{"formula": "α-quartz silicon(IV) oxide", "sg": "#154", "case": "Si vacancy (VSi), M_tot = 0 μ_B at q = -2, M_tot = 1 μ_B at q = -3", "xc": "HISS", "remark": "a lower electronic state was found; an unsure charge correction; other motions may carry the capture; one vibration describes it poorly; from an extrapolated curve; such barriers missed their lab check, and real ones can be far lower", "non-radiative hole-capture barrier by Marcus theory, starting from charge state -3 [eV]": 0.12}
{"formula": "Al,Gd-codoped m-ZrO₂ (P21/c), 3.12% Al and 3.12% Gd per cation site, compensating V_O on 1.56% of O sites", "case": "zero pressure, one Zr₃₀AlGdO₆₃ SQS", "xc": "PBEsol", "remark": "not checked against measurements", "energy relative to the polar orthorhombic Pca2_1 phase [meV per formula unit]": -48.6}
{"formula": "interstitial H at the coincidence interface of B20 CoSi(001) with Ta-terminated WC-type TaN(0001)", "case": "solute coverage 1 atom per 1.54 nm², 8:21 coincidence cell, 0° rotation, TaN strained -0.5% and -1.5%", "xc": "r²SCAN", "remark": "not checked against measurements; an idealized interface, with no sites tried inside the TaN; the host has moments that may be an artifact; the interface was relaxed in a higher electronic state; the conductor would break within itself first", "free-surface segregation energy from an interstitial site in bulk CoSi (negative if bound), solute on the TaN fracture surface [eV]": -2.37}
{"formula": "the gas-phase dissociative electron attachment e⁻ + TaCl4(OPh) → TaCl4 + OPh⁻", "xc": "ωB97M-V//ωB97X-D3(BJ)", "remark": "not checked against measurements", "0 K thermochemical threshold energy [eV]": 0.97}
{"formula": "gaseous SiOCl(OH)⁻", "case": "doublet, anion of: chloro(hydroxo)oxosilicon", "xc": "ωB97X-D3(BJ)", "ZPVE [eV]": 0.505, "lowest normal-mode frequency (harmonic) [cm⁻¹]": 188, "highest ν_harm [cm⁻¹]": 3858}
{"formula": "amorphous InGaZnO4 of low density (5.24 g/cm³)", "case": "O atom (neighbours Ga at 1.87 Å (which has 3 O), Ga at 2.01 Å (5 O), In at 2.02 Å (4 O); 3.29 Å from the defect) at an O vacancy (charge +1; the missing O was bonded to 1 Ga and 3 Zn; nearest metals Ga at 1.8 Å, Zn at 2.5 Å, Zn at 2.5 Å, Zn at 2.7 Å and Zn at 3.7 Å)", "xc": "HSE06 on r2SCAN geometries", "remark": "not checked against measurements; a learned potential made the glass; this form is never the stable one in HSE06", "Fermi contact coupling A_iso of ¹⁷O [MHz]": -54.0, "¹⁷O hyperfine tensor eigenvalue closest to zero [MHz]": -44.5, "principal ¹⁷O hyperfine coupling constant of intermediate magnitude [MHz]": -45.5, "oxygen-17 principal hyperfine parameter A of largest magnitude [MHz]": -72.0}
{"formula": "bare Ge(100), with buckled dimers (p(2×2))", "case": "N atom (in C6H18HfN3; bonded to 2 C and Hf, and to Ge of the surface) of the adsorbed product of the step Hf(NMe2)4 → Hf(NMe2)3* + NMe2*, coverage 0.78 per nm²", "xc": "HSE06 ΔSCF on r2SCAN+rVV10 geometries", "remark": "its lab check passed, but had no case like this; the product may have lower forms", "N 1s binding energy (referenced to the vacuum level of the adsorbate-free surface, calibrated to one measured line) [eV]": 403.93}
{"formula": "the reaction CH3CH2CH2* → CH3CH2CH* + H* on Si-terminated IrSi(011) (axes b < a < c)", "xc": "harmonic transition-state theory on r2SCAN+rVV10//rev-vdW-DF2", "remark": "the same calculation in rev-vdW-DF2 missed its lab check on barriers", "log10(k_1/s⁻¹), forward step, T = 200 °C": 3.2, "log10(k_1/s⁻¹), forward step, T = 300 °C": 4.9, "log10(k_1/s⁻¹), forward step, T = 400 °C": 6.1, "log10 k_b (s⁻¹ per site, unit coverages) at 300 °C": 7.3}
{"formula": "B-substituted Ga₀.₇₅Sc₀.₂₅N in the layered hexagonal phase, kept flat, with B at 2.08% cation-site occupancy", "case": "zero pressure, one Ga₃₅Sc₁₂BN₄₈ SQS", "xc": "r2SCAN+rVV10", "effective coordination number around N": 3.7, "mean interatomic distance from N to its bonded neighbors [angstrom]": 1.972}
{"formula": "amorphous indium gallium zinc oxide with an atomic ratio of In:Ga:Zn = 5:1:6", "case": "Zn atom (bonded to 5 O; 3.89 Å from the defect) at an O vacancy holding one H (charge +1; as H on metal; the missing O was bonded to 1 In, 1 Ga and 1 Zn; nearest metals Ga at 1.8 Å, In at 2.0 Å, Zn at 2.8 Å, In at 3.4 Å and Zn at 3.7 Å)", "xc": "r²SCAN", "remark": "not checked against measurements; a learned potential made the glass; without the cell's charged background, about 0.2 eV higher per unit of positive charge; with the core hole its sign may differ", "initial-state zinc 1s core-electron binding energy minus its mean value in the film without defects [eV]": -0.07, "initial-state ΔBE(Zn 1s) vs. the same atom without the defect [eV]": 0.00}
{"formula": "clean (0001) surface of ruthenium in comparison with amorphous SiO₂ bearing 4.1 OH per square nanometer", "case": "initial uptake of tricarbonyl(trimethylenemethane)ruthenium after the inhibitor 3-hexyne (100 Pa; a full layer wherever it stays), precursor gas at 10 Pa", "xc": "transition-state theory on optB88-vdW//r2SCAN+rVV10 (no better than guessing on published processes)", "remark": "r2SCAN+rVV10 missed its lab check on sticking probabilities; first steps on ideal surfaces, not a film's selectivity; one patch of a glass that a learned potential made; the limits are for a further step that takes 1 s or no time; the reference surface relaxed to a lower form; the slab has a lower form; this approach missed its lab check on selectivity; uptake on Ru(0001) is rough", "minimum log10 ratio of the uptake rate on Ru(0001) to that on SiO₂ at 250 °C": -14.1, "minimum log10 ratio of the uptake rate on Ru(0001) to that on SiO₂ at 350 °C": -11.8, "upper limit of the common logarithm of the uptake rate on Ru(0001) divided by that on SiO₂, 250 °C": -11.8, "upper limit of the common logarithm of the uptake rate on Ru(0001) divided by that on SiO₂, 350 °C": -7.8}
{"formula": "O interstitial in 3:2:1 (In:Ga:Zn) amorphous In-Ga-Zn oxide", "case": "at a site where it rests at charge 0 as a peroxide ion, with O bonded to Ga at 1.93 Å, In at 2.28 Å, and O bonded to In at 2.25 Å", "xc": "HSE06", "remark": "a learned potential made the glass; not checked against measurements, and a related check on crystals missed; a single hole may be bound too weakly; one site in one model; a lower form of another sort isn't counted", "double acceptor level (-/2-) below E_c [eV]": 1.69, "double acceptor level (-/2-) above E_v [eV]": 0.81}